First-principles data

r2SCAN+rVV10 predicts that the band of the O-H stretch of OH bonded to Si (one mode per cell) at the reacting site after the step O-Ru(C5H5)* + H2O → O-Ru(OH)* + CpH (earlier: RuCp2 binds at O-H and loses Cp as CpH) on alpha-cristobalite SiO₂ (101) surface carrying 4.9 × 10¹⁴ single silanols/cm² (lateral cell size 1.6 nm²) (remark: not checked against measurements; the product may have lower forms) has an infrared intensity I⊥ (per cell, field perpendicular to the surface plane) of 16 km/mol.